Simulation summary

Q: What does PBEsol give for ReO3-type molybdic oxide (space group No. 221)?
A: The electronic DOS g(EF) is 0.173 states/eV per atom and the mean Fermi velocity ⟨vF⟩ is 1.967 10⁵ m/s.

Task: estimate the r2SCAN result for anti-CdI2-type tantalum hemicarbide ((0001) plane strained biaxially by +1.2%).
Answer: electronic DOS g(EF) 0.227 states/eV per atom and mean Fermi velocity ⟨vF⟩ 4.820 10⁵ m/s

Task: estimate the revPBE result for monoclinic Bi7Br3 (space group No. 12) (under 3 GPa) (remark: doubtful).
Answer: electronic DOS g(EF) 0.509 states/eV per atom

Q: What does WC give for rhombohedral CoPt3Sn4 (space group No. 160)?
A: The electronic DOS g(EF) is 0.510 states/eV per atom.

Q: What does AM05 give for hexagonal zirconium mononitride (ZrN) (space group No. 187)?
A: The electronic DOS g(EF) is 0.902 states/eV per atom and the mean Fermi velocity ⟨vF⟩ is 2.871 10⁵ m/s.

Q: What does WC give for rhombohedral Ta2VC2 (space group No. 166)?
A: The electronic DOS g(EF) is 0.338 states/eV per atom.

Q: What does revPBE give for fcc tantalum metal?
A: The electronic DOS g(EF) is 1.214 states/eV per atom and the mean Fermi velocity ⟨vF⟩ is 5.538 10⁵ m/s.

Task: estimate the PBEsol result for tetragonal SnPbGe2 (space group No. 115).
Answer: electronic DOS g(EF) 0.105 states/eV per atom

Task: estimate the PBE result for WMoN2 (space group P3m1).
Answer: electronic DOS g(EF) 0.334 states/eV per atom

Q: What does PBE give for hexagonal RhCu (space group No. 187)?
A: The electronic DOS g(EF) is 1.744 states/eV per atom, the mean Fermi velocity ⟨vF⟩ is 2.312 10⁵ m/s and the max. atomic spin moment ms is 0.000 μB.

Task: estimate the LDA result for ZrPbS (space group P4/nmm) (at 1.5 GPa) (remark: doubtful).
Answer: electronic DOS g(EF) 0.378 states/eV per atom

Q: What does PBE give for hexagonal tungsten mononitride (WN) (space group No. 194)?
A: The electronic DOS g(EF) is 0.305 states/eV per atom.

Task: estimate the PBEsol result for rhombohedral CoAg (space group No. 166) (under 3 GPa).
Answer: electronic DOS g(EF) 1.081 states/eV per atom, mean Fermi velocity ⟨vF⟩ 3.419 10⁵ m/s, spin polarization near the Fermi level -74.50 % and max. atomic spin moment ms 1.835 μB

Q: What does revTPSS give for tetragonal CdGeS2 (space group No. 140)?
A: The electronic DOS g(EF) is 0.356 states/eV per atom.

Task: estimate the PBE result for HfCoPtSi2 (space group I-4m2).
Answer: electronic DOS g(EF) 0.537 states/eV per atom

Task: estimate the revPBE result for Fe2Cu2InAl (space group P-6m2).
Answer: electronic DOS g(EF) 0.973 states/eV per atom, spin polarization near the Fermi level -64.39 % and max. atomic spin moment ms 2.441 μB

Task: estimate the PBE+D3(BJ) result for trigonal TaMoSe3Te (space group No. 156).
Answer: electronic DOS g(EF) 0.849 states/eV per atom

Task: estimate the PBEsol result for TiCoCu2 (space group P4mm) (at 1.5 GPa).
Answer: electronic DOS g(EF) 0.468 states/eV per atom

Task: estimate the PBE result for monoclinic AuSbS2 (space group No. 12).
Answer: electronic DOS g(EF) 0.222 states/eV per atom

Q: What does LDA give for monoclinic Pt2IrNiSi4 (space group No. 6)?
A: The electronic DOS g(EF) is 0.245 states/eV per atom.

Task: estimate the PBE result for monoclinic Zn2HgSn (space group No. 8).
Answer: electronic DOS g(EF) 0.327 states/eV per atom

Task: estimate the optB86b-vdW result for hexagonal tantalum mononitride (TaN) (space group No. 194).
Answer: electronic DOS g(EF) 0.276 states/eV per atom, mean Fermi velocity ⟨vF⟩ 4.529 10⁵ m/s and relative energy E_rel (reference: P-62m structure) 223.7 meV/atom

Task: estimate the optB88-vdW result for cubic HfIr2 (space group No. 227).
Answer: electronic DOS g(EF) 0.926 states/eV per atom

Task: estimate the LDA result for monoclinic IrCoAl2 (space group No. 4).
Answer: electronic DOS g(EF) 0.546 states/eV per atom and max. atomic spin moment ms 0.000 μB